PBEsol on rescaled r2SCAN geometries predicts that cleavage along a (100) plane doped with Mn at Mo sites in Mo (Im-3m, No. 229) (2.52 Mn atoms/nm² (1 per 4 primitive surface cells), charge-neutral supercell, cleaved between atomic layers 1.58 Å apart) (remark: not checked against measurements; may be of another magnetic state) has a rigid ΔW_sep per Mn atom (doped minus pure crystal) of -1.08 eV, a rigid-block cohesive strength estimated at the separation of maximum traction in r2SCAN of 40.7 GPa and a relative shift of the maximum traction from the pure-crystal value, estimated at the opening of maximum traction in r2SCAN of -3.6 %.